- metathesis reaction IrCl(CO)3 + SiH2Cl2 → IrH(CO)3 + SiHCl3 in the gas phase: PBE0-D3(BJ)//ωB97X-D3(BJ) (remark: not checked against measurements) transition-state enthalpy at 298 K (relative to the separated reactants, singlet path, step 2 of 2) 20.7 kJ/mol
- metathesis reaction VOCl3 + Al(C2H5)3 → VO(C2H5)Cl2 + Al(C2H5)2Cl in the gas phase: ωB97M-V//ωB97X-D3(BJ) (remark: not checked against measurements; a lower saddle may exist; one step's saddle wasn't found in DFT) transition-state enthalpy at 298 K (relative to the separated reactants, singlet path, step 1 of 2) -13.8 kJ/mol
- metathesis reaction WO2Cl2 + In(CH3)3 → WO2(CH3)Cl + In(CH3)2Cl in the gas phase: r2SCAN-D4//ωB97X-D3(BJ) (remark: not checked against measurements; DFT didn't confirm the whole path; a lower saddle may exist; part of the path wasn't followed, so the barrier may be higher) transition-state enthalpy at 298 K (relative to the separated reactants, singlet path) -17.1 kJ/mol
- gas-phase ligand exchange NiH(tmeda)Cl + AlH3 → NiH2(tmeda) + AlH2Cl, tmeda: tetramethylethylenediamine: r2SCAN-D4//ωB97X-D3(BJ) (remark: not checked against measurements; a ground state's spin is unsure) transition-state enthalpy at 298 K (relative to the separated reactants, singlet path, step 2 of 2) -164.5 kJ/mol